First-principles data

periodic (110) heterostructure of alternating B1-phase MgO and BeO layers, 2:2 cation layers per repeat, no external stress by r2SCAN+rVV10 (remark: not checked against measurements; the rock-salt cell is probably only metastable) → energy relative to 0.5 rock-salt MgO + 0.5 wurtzite BeO 431.3 meV per formula unit